Compound  Case  Method  Result
the transition state of the gas-phase ligand exchange WH(O)2Cl + SiH4 → WH2(O)2 + SiH3Cl  singlet path  ωB97X-D3(BJ)  W-Cl distance (breaking bond) 2.51 Å; W-Cl Mayer bond order (breaking bond) 0.54; Si-H distance (breaking bond) 1.70 Å; Si-H Mayer bond order (breaking bond) 0.45; W-H distance (forming bond) 1.81 Å; W-H Mayer bond order (forming bond) 0.46
an intermediate of the gas-phase ligand exchange WCl6 + Al(N(CH3)2)3 → W(N(CH3)2)Cl5 + Al(N(CH3)2)2Cl  singlet, with both the old and the new bonds  ωB97X-D3(BJ)  W-Cl distance (bond that the reaction breaks) 2.60 Å; W-Cl Mayer bond order (bond that the reaction breaks) 0.60; Al-N distance (bond that the reaction breaks) 1.97 Å; Al-N Mayer bond order (bond that the reaction breaks) 0.59; W-N distance (bond that the reaction forms) 2.28 Å; W-N Mayer bond order (bond that the reaction forms) 0.62
W(NH₂)₃Cl₂ + NH₃ → W(NH₂)₄Cl + HCl protolysis transition state in the gas phase  doublet-state reaction  ωB97X-D3(BJ)  W-Cl distance (breaking bond) 3.76 Å; W-Cl Mayer bond order (breaking bond) 0.10; H-N distance (breaking bond) 1.39 Å; H-N Mayer bond order (breaking bond) 0.33; W-N distance (forming bond) 2.06 Å; W-N Mayer bond order (forming bond) 0.85
protolysis transition state (WCl₆ + (CH₃)₃CNH₂ → W((CH₃)₃CNH)Cl₅ + HCl, gas phase)  singlet PES  ωB97X-D3(BJ)  W-Cl distance (breaking bond) 3.52 Å; W-Cl Mayer bond order (breaking bond) 0.28; H-N distance (breaking bond) 1.10 Å; H-N Mayer bond order (breaking bond) 0.70; W-N distance (forming bond) 2.17 Å; W-N Mayer bond order (forming bond) 0.68